Simulation summary

LAK ΔSCF on r2SCAN geometries run on amorphous In-Ga oxide (In:Ga = 2:1), In atom (neighbours O at 2.05, 2.08, 2.16, 2.22 and 2.24 Å; nearest metal Ga at 3.12 Å), defect-free, quenched sample 5 (remark: not checked against measurements; a learned potential made the glass) finished: In 3d chemical shift in binding energy, referenced to the average of all In sites in the defect-free film = 0.22 eV
PW6B95-D3(BJ) on a saddle from the learned potential OrbMol-v2 run on gas-phase reaction MoOF4 + Si(OSiH3)3 → MoF4 + Si(O)(OSiH3)3, second reactant: a molecular model of an E′ centre, which is a threefold Si with an unpaired electron; surface modeled: silica (remark: not checked against measurements; DFT didn't confirm this saddle) finished: transition-state electronic energy relative to the separated reactants (doublet path, step 2 of 2) = 83.9 kJ/mol
ωB97M-V/C-PCM//B3LYP-D4 run on Si-N cleavage reaction in silicon nitride wet etching by aqueous HF₂⁻ (model cluster SiF₃-NHSiH₃), 6 further explicit waters, etchant at 1 mol/L, associative path (remark: this method missed its lab check; the change with temperature is unreliable; rough, as its top isn't a saddle; ωB97M-V's Si-N barriers are far below those from measured etch rates) finished: lg(k/s⁻¹) per bond from Eyring theory at 80 °C and c(etchant) = 1 mol/L = 5.4
rev-vdW-DF2 run on amorphous HfO₂ with 6.7 OH/nm², band of the Hf-Cl stretch of Cl bonded to Hf (one mode per cell) at the reacting site after the step O-H* + O-HfCl3* → (O)2HfCl2* + HCl (earlier: HfCl4 binds at O-H and loses Cl as HCl), 1.2 nm² cell (remark: such values missed their lab check in r2SCAN+rVV10; one small patch, and a learned potential made the glass; the product may have lower forms; less sure, as it couples to atoms that were held) finished: harm. freq. = 306 1/cm
harmonic transition-state theory on RPBE//rev-vdW-DF2 run on reaction AlH(N(CH3)3)* → Al(N(CH3)3)* + H* on Al/Cu-terminated η2-CuAl(001) (axes b < c < a) finished: log10 k_f(200 °C) in s⁻¹ = 7.1, log10 k_f(300 °C) in s⁻¹ = 8.2, log10 k_f(400 °C) in s⁻¹ = 8.9, log10(k_rev/s⁻¹) at 300 °C, per site at unit coverages = 8.5
PBEsol on HSE06 geometries run on 4H-SiC [P63mc], Mg on Si's site next to Sc on Si's site, 4H polytype, charge 0, spin 3/2, on the hexagonal site of Si and the quasi-cubic site of Si, about Cs symmetry (remark: such values missed their lab check; the ground state is unsure; not corrected for spin contamination; values under 150 MHz may be the supercell's; D's sign means little) finished: electron spin dipole-dipole part of the fine-structure parameter D = -206 MHz, spin-spin ZFS parameter abs(E_SS) = 62 MHz
r2SCAN+rVV10 run on OH-terminated α-cristobalite SiO₂(101) with 4.9 single Si-OH groups per nm², band of the O-H stretch of OH bonded to Mo (one mode per cell) at the reacting site after the step O-MoCl3(OH)* + H2O → O-MoCl2(OH)2* + HCl (earlier: MoCl5 binds at O-H and loses Cl as HCl, then H2O replaces the grafted group's Cl with OH, releasing HCl), 1.6 nm² cell (remark: such values missed their lab check in r2SCAN+rVV10; the product may have lower forms) finished: harm. freq. = 3701 1/cm, anharmonic frequency (Morse estimate) = 3509 1/cm, harmonic wavenumber after deuteration (H → D) = 2694 1/cm
transition-state theory on rev-vdW-DF2//r2SCAN+rVV10 run on β-Si3N4(0001) with 6.0 NH2 and 6.0 NH per nm², reaction Al-N-H* + AlMe3 → Al-N-AlMe2* + CH4 (next cycle's ligand exchange; following N-H* + AlMe3 → N-AlMe2* + CH4 and then N-AlMe2* + NH3 → N-AlMe(NH2)* + CH4 and then N-AlMe(NH2)* + NH3 → N-Al(NH2)2* + CH4; the grafted Al is bonded to one N and two NH2 of the surface), 1.50 nm² cell (remark: r2SCAN+rVV10 missed its lab check on barriers; other bonds change too) finished: log10 of the pseudo-first-order rate constant (s⁻¹) for reaction of a free site with the gas at 1 Torr and 400 °C = 3.2, base-10 logarithm of the forward reaction rate constant (s⁻¹) from the adsorbed complex at 100 °C = -1.1, base-10 logarithm of the forward reaction rate constant (s⁻¹) from the adsorbed complex at 200 °C = 1.8, base-10 logarithm of the forward reaction rate constant (s⁻¹) from the adsorbed complex at 300 °C = 3.7, base-10 logarithm of the forward reaction rate constant (s⁻¹) from the adsorbed complex at 400 °C = 5.0
rev-vdW-DF2 run on elementary step HCOOH* → HCO* + OH* on the Ru(0001) surface precovered by cyclohexa-1,3-diene (1.9 per nm²), 1.59 nm² cell, chd: 1,3-cyclohexadiene (remark: this method missed its lab check on clean surfaces' barriers; an adsorbed state may be short-lived) finished: reverse barrier referenced to the products adsorbed separately = 0.83 eV
harmonic transition-state theory on rev-vdW-DF2 run on the reaction Mo((CH3)3CN)2(N(CH3)2)2* → Mo((CH3)3CN)2(CH3NCH2)(N(CH3)2)* + H* on Mo(321) precovered with 5.4 CO per nm², 1.67 nm² cell (remark: this method missed its lab check on clean surfaces' barriers; the barrier may be far too high, as the path may not begin at the reactant's lowest pose; may be too fast, as any rise to the separated fragments isn't counted) finished: log10 k_f(200 °C) in s⁻¹ = 3.6, log10 k_f(300 °C) in s⁻¹ = 5.0, log10 k_f(400 °C) in s⁻¹ = 6.1, log10 of the reactive sticking probability at 300 °C, assuming no blocking by the layer = 0.0
HSE06 run on V_O + N near the interface of a-HfO₂ on a-SiO₂, 0.8 Å into the amorphous SiO2 from interface 1 (remark: one site in one model; this method missed its lab check) finished: trap energy E_T − E_V for the +1/0 transition, with respect to the a-HfO₂ valence band = 0.69 eV, trap energy E_T − E_V for the 0/-1 transition, with respect to the a-HfO₂ valence band = 1.72 eV
HSE06 run on HfZrO4 [Pc], Ta on Hf's site next to interstitial H, net spin 0 μB at charge -2 and 1 μB at charge -3 (remark: the host also self-traps holes; such energies were too low in their lab check) finished: vertical emission energy for radiative hole capture at charge state -3 = 4.36 eV